monoclinic HfO2 [P21/c, #14], defect pair of a niobium substitutional on hafnium and a nitrogen substitutional on oxygen, lowest-energy structure taken separately for each charge
functional: HSE06 hybrid DFT
remark: not checked against measurements
formation energy change ΔE_form of the defect in charge state 0 for a -1.5% hydrostatic change in cell volume: -46 meV
formation energy change ΔE_form of the defect in charge state 0 for a +1.5% hydrostatic change in cell volume: 48 meV
formation enthalpy change of the defect in charge state 0 with -2% equibiaxial strain in the (001) plane: -132 meV
formation enthalpy change of the defect in charge state 0 with +2% equibiaxial strain in the (001) plane: 120 meV
strain-induced shift in formation energy for charge state q = 0, uniaxial stress along [100], ε = -1%: -17 meV
strain-induced shift in formation energy for charge state q = 0, uniaxial stress along [100], ε = +1%: 20 meV

the reaction CH2NH2* → CH2* + NH2* on Ni/Si-terminated NiSi(010) (axes b < a < c)
functional: optB88-vdW//rev-vdW-DF2
remark: not checked against measurements
reaction energy with each species adsorbed separately: -0.47 eV

C [Fd-3m], O on C's site next to a vacancy of C, net spin 3 μB at charge -1 and 2 μB at charge -2
functional: HISS
remark: the spin is unsure; a lower electronic state was found; such values missed their lab check
vertical emission energy for radiative capture of an electron by the defect in charge state -1: 0.28 eV
E_opt (vertical), electron photoionization to the conduction band from charge -2: 0.88 eV
vertical emission energy for radiative hole capture at charge state -2: 5.14 eV
vertical photoionization energy for hole emission from charge state -1: 5.74 eV

MgZnO2 (Pmc21) with Sb on 6.25% of the Zn sites (1.3×10²¹ cm⁻³), ordered alloy, periodic array of neutral dopants, at the undoped r2SCAN lattice, site symmetry m, no spin-orbit coupling
functional: r2SCAN meta-GGA
remark: the same calculation in HSE06 missed its lab check; another form is close in energy, and other methods may prefer it
calculated ΔEg on doping (host-like band edges): 0.363 eV

interstitial O near the a-Al2O3/a-InGa3Zn2O8 interface, 1.9 Å into the amorphous InGa3Zn2O8 from interface 1, bonded to 2 Ga + 1 Zn at charge +1, bonded to 1 Ga + 1 In + 1 Zn at charge -2
functional: HSE06 hybrid DFT
remark: one site in one model; includes a wider rearrangement of the stack; the defect moves or rebonds away from this site; not converged with the cell's size; its depth differs with its charge; this method missed its lab check
effective U for charge state -1: -1.54 eV

p(2×2) asymmetric-dimer phase of clean Si0.5Ge0.5(100), C atom (bonded to 2 F and C, and to Si of the surface) of intact adsorbed hexafluorobutadiene, surface coverage 0.82 nm⁻²
functional: r2SCAN on r2SCAN+rVV10 geometries
remark: one random arrangement of the alloy
ground-state q_Bader(C): 0.65 e
Bader atomic charge q(C) in the core-hole final state, hole charge counted: 0.01 e
gain in QTAIM electron population of the adsorbate due to the core hole (exaggerates the charge transfer): 0.34

monoclinic ZrO2 [P21/c, #14], iridium substitutional on zirconium, charge +1, spin 1, about C1 symmetry, nucleus: O with 1 Ir at 1.98 Å and 2 Zr at 2.20 to 2.22 Å, 1.98 Å from the atom with the most spin
functional: HSE06 hybrid DFT
remark: the ground state is unsure
¹⁷O A-tensor eigenvalue of smallest magnitude: 3.62 MHz
intermediate-magnitude principal value of the ¹⁷O hyperfine tensor: 5.14 MHz
largest-magnitude principal value of the ¹⁷O hyperfine tensor: -23.9 MHz
core contribution to the ¹⁷O Fermi contact term: 6.75 MHz

gaseous CoI(CO)3, name: tricarbonyliodocobalt
functional: CCSD(T)//ωB97X-D3(BJ)
remark: not checked against measurements; a ground state's spin is unsure; spin-contaminated; probably a little low, as the bonds to iodine come out too short
electron affinity at the fixed neutral geometry: 1.60 eV